Simulation summary

N2 Se1 Zr2 [P6$_3$/mmc] by r²SCAN -> DOS effective mass m$_d$* of the conduction band 0.72 m₀, effective conduction band density of states (300 K) 1.5e+19 cm^-3, energy separation to the next conduction band 0.39 eV, hole effective mass m$_h$* 0.49 m₀, hole density-of-states effective mass 0.49 m₀, effective valence band density of states (300 K) 8.6e+18 cm^-3
Cu1 Pd1 Pt1 Rh1 [P4mm] by r²SCAN -> N(E$_F$) 0.60 per eV per atom
H2 Mg3 Na1 O12 P3 [C2/c] by r²SCAN -> shortest H–O bond length 1.05 Å, shortest P–O bond length 1.52 Å, shortest Mg–O bond length 2.03 Å, shortest Na–O bond length 2.31 Å
Cl8 Ga2 Na1 Rb1 [R$\bar{3}$] by r2SCAN+rVV10 -> DOS effective mass m$_d$* of the conduction band 0.57 m₀, effective conduction band density of states (300 K) 1.1e+19 cm^-3, energy separation to the next conduction band 0.64 eV, hole effective mass m$_h$* 14 m₀, hole density-of-states effective mass 20 m₀, effective valence band density of states (300 K) 2.2e+21 cm^-3
Cs2 F12 Ni3 V1 [R$\bar{3}$m] by r2SCAN+U -> average volume per atom 15.4 Å^3/atom
Au1 Hf1 Mg1 Pd1 [F$\bar{4}$3m], Mössbauer signal from 197Au nuclei by r²SCAN -> gold quadrupole splitting Δ 0.00 mm/s
Y4Bi2AsS [P2/m] by r2SCAN+rVV10 -> C11 128 GPa, C12 36.4 GPa, C13 52.0 GPa, C22 129 GPa, C23 52.5 GPa, C33 119 GPa
Cl6 Na1 Rb3 Tl2 [C2/m] by r2SCAN+rVV10 -> electron m* at 5° relative to the a axis 0.57 m₀, b-axis electron effective mass 0.58 m₀, conduction-band effective mass at 5° from the normal to the (001) plane 0.94 m₀